DFT results

Measurements on Gd2O3 (Ia-3) find an electron affinity of 2.5 eV.
Task: estimate the PBE result for hexagonal gadolinium oxide(0001) (11.9 Å slab).
Answer: electron affinity 2.9 eV